With r²SCAN, we obtain for an O atom (bonded to 4 In; 3.15 Å from the defect) (the lower in shift of 2 such) at an O vacancy (charge 0; the missing O was bonded to 3 In and 1 Zn; nearest metals In at 2.1 Å, Zn at 2.1 Å, In at 2.1 Å, In at 2.4 Å and In at 3.8 Å) in amorphous In-Zn-O with In:Zn = 5:1 (remark: not checked against measurements; a learned potential made the glass; it may ionize in a larger cell; with the core hole its sign may differ) an initial-state ΔBE(O 1s) vs. the O mean in the defect-free film of -0.17 eV and an initial-state ΔBE(O 1s) vs. the same atom without the defect of 0.06 eV.

Calculations on Sc on Hf's site next to Ti on Hf's site in HfO2 (Pca21) (charge 0, spin 1/2, about C1 symmetry, nucleus: Hf with 7 O at 2.02 to 2.30 Å, 2.3 Å from the atom with the most spin) with DD-PBE0 on HSE06 geometries (remark: a lower, rearranged state exists; the electron may be partly the host's own) yield a net unpaired spin inside the atomic Voronoi polyhedron of -0.010 electrons.

Calculations on the reaction ScCp2Cl* → Sc(cyclo[CCHCHCHCH])CpCl* + H* on Al/Sc-terminated Al3Sc(111) precovered with 6.9 CH3 per nm² (2.03 nm² cell) with RPBE//rev-vdW-DF2 (remark: the barrier may be far too high, as the path may not begin at the reactant's lowest pose; the surface itself rearranges; the layer rearranges into a higher form than its reference, and a lower one may exist; it binds differently on the clean surface) yield a transition-state energy relative to that on the clean surface, both referenced to the gas phase of 1.82 eV.

Calculations on Co/Si-terminated CoSi₂(110) with adsorbed cyclo-C(CCH₂)CCHCHCH with rev-vdW-DF2 yield a net atoms-in-molecules (AIM) charge of the adsorbate of -1.74 e, an adsorption-induced work function shift Δφ for a surface area of 1.21 nm² per adsorbate of -0.41 eV and a highest adsorbate normal-mode frequency (harmonic approximation) of 3130 1/cm.